[r2SCAN with HSE06 band edges] tetragonal Sr3O(CO4) (I4/mcm, tetragonal), strontium vacancy, site multiplicity 8, Wyckoff letter h, frac. coords 0.18 0.68 0 (remark: further charges may be stable): zero phonon line (electron capture at charge -1) = 5.32 eV, relaxation energy (electron capture at charge -1) = 0.96 eV, mean phonon energy (electron capture at charge -1) = 50 meV, lower bound on the Huang Rhys factor (electron capture at charge -1) = 19.0, classical barrier to nonradiative capture (electron capture at charge -1) = 4.99 eV, emission peak if radiative (electron capture at charge -1) = 4.37 eV
[r2SCAN+rVV10] orthorhombic Re2O5(SO4)2 (Pba2, orthorhombic): layer spacing in the crystal = 5.87 Å, shortest contact between layers = 2.65 Å
[r²SCAN] cubic Laves phase UMn2(100) surface, half a plane of U termination above 2 Mn: outer atoms move out from slab middle (U) = -0.18 Å
[r2SCAN with HSE06 band edges] orthorhombic AgAlO2, substitutional manganese on the aluminum site (remark: further charges may be stable): transition level above valence band (+2/+1) = 0.65 eV, transition level below conduction band (+2/+1) = 1.74 eV, transition level above valence band (+1/0) = 1.54 eV, transition level below conduction band (+1/0) = 0.84 eV